According to r2SCAN, Al2SiTe (space group I-42d, tetragonal) (elements: Al and Si) has an energy of the cheapest swap of Al and Si of 2.08 eV.